First-principles data

SnInSr in P63/mmc by r²SCAN -> density 5.63 g/cm3, ΔE vs. competing phases -27 meV per atom, cohesive energy Ec 3.12 eV per atom, density of states at the Fermi level 0.12 per eV per atom
PtSc2Si in Fm-3m by r²SCAN -> density 7.23 g/cm3, ΔE vs. competing phases 195 meV per atom, cohesive energy Ec 5.50 eV per atom, density of states at the Fermi level 0.46 per eV per atom